Calculated properties

Calculations on a (11-20)-oriented surface of cadmium germanium nitride (#156) (t_film = 4.9 Å) with DFT-PBE (remark: doubtful: it includes the strain energy of another functional's geometry) yield a specific surface energy of 0.73 J/m².
With WC, we obtain for a (100) film of RhGe (about 9 Å thick, with Si for the outermost Ge) a WF of 4.92 eV.